Crystal & System & Theory & Remark & out-of-plane IR intensity per cell [km/mol] \\
\hline
Si(001)-2x1 with a chemisorbed H layer & band of the Si-H stretch of SiH2 bonded to two Si (the lower in wavenumber of 2 such; one mode per cell) at the reacting site before the step H* + H* → H2(g) (with both atoms from the first of two neighbouring top atoms that aren't dimerised (SiH-H and GeH-H); each site atom also has an outer H), 2.4 nm² cell & r²SCAN+rVV10 & not checked against measurements; this method's intensities are noisy on Si and Ge, and weak ones by twofold or more & 4.8 \\
α-cristobalite SiO$_{2}$(101) surface with 4.9 single silanol groups per nm² & band of the antisymmetric C-H stretch of CH3 bonded to N (the lower in wavenumber of 2 such; 5 modes per cell) at the reacting site after the step O-H* + HfCp(NMe2)3 → O-Hf(C5H5)(NMe2)2* + HNMe2, 1.6 nm² cell & PBEsol & not checked against measurements; the product may have lower forms & 30 \\